Calculated properties

| Compound | Symmetry | Functional | Electronic DOS in a window of about ±0.2 eV centered on the Fermi energy [states/eV per atom] | Fermi-surface average of vF [10⁵ m/s] | Electron spin polarization in an energy window around EF [%] | max. atomic spin moment ms [μB] |
|---|---|---|---|---|---|---|
| TiP | P-6m2 | LDA | 1.188 | 2.149 | -1.85 | 0.305 |